r2SCAN+U predicts that K₂NaMoF₆ (Fm3̄m) has a computed band gap of 4.30 eV. r2SCAN+rVV10 gives Ba₂InO₃Cl (P4/nmm) a density of 5.90 g/cm³, an energy above competing phases of -31 meV/atom and a cohesive energy of 5.08 eV/atom. a study of an altermagnet's splitting in HSE06 (with r2SCAN+U's k-mesh correction) predicts that NiGeO₃ (R3c) (remark: from a coarse k-mesh) has a mean altermagnetic splitting in HSE06 of 0.035 eV. HSEsol gives ordered Mg₀.₇₅Cd₀.₂₅S (I4̄2m) a formation energy of -1.37 eV per atom.